compound & space group & functional & formation energy [eV per atom] & experiment \\
\hline
EuZn$_{2}$Sb$_{2}$ & P$\bar{3}$m1 & r2SCAN & -0.6 & - \\
Hf6Ni8Be15 & Fm-3m & r2SCAN & -0.4 & - \\
Ba2RuP & P4/nmm & r2SCAN & -0.7 & - \\
Na$_{2}$CoFe$_{2}$O$_{5}$ & P2$_{1}$ & r2SCAN & -1.6 & - \\
lithium barium strontium nitride (Li2BaSrN2) & No. 115 & r2SCAN & -0.6 & - \\
WCr2MnB4 & Imm2 & PBE & -0.5 & - \\
Ti$_{3}$Pt$_{3}$BeSb$_{2}$ & P3m1 & r2SCAN & -0.8 & - \\
KNa2MnF6 & P-1 & r2SCAN+U & -3.0 & - \\
LiCrH$_{2}$ & C2/m & r2SCAN & -0.1 & - \\
WOF$_{4}$ & Pca2$_{1}$ & r2SCAN & -2.8 & WOF4 (monoclinic, C2/m): formation enthalpy -1394.5 kJ/mol, or -2.4088 eV/atom (298 K) \\
TiV2Sn & Fm-3m & r2SCAN & -0.3 & - \\
Ti$_{2}$Ni$_{5}$Pt & Ama2 & r2SCAN & -0.6 & - \\